{"compound": "8-formula-unit BaTiO3 perovskite supercell with 1 Nd substituted for Ba and 1 Al for Ti", "system": "one quasi-random cell, stress-free, space group R3m", "method": "r²SCAN+rVV10", "remark": "not checked against measurements", "average bond length dav of Al [Å]": 1.980, "min. Al bond length [Å]": 1.977, "Al-site ECoN": 6, "maximum aluminum offset with respect to its site in the ideal structure [Å]": 0.04, "maximum oxygen offset with respect to its site in the ideal structure [Å]": 0.10}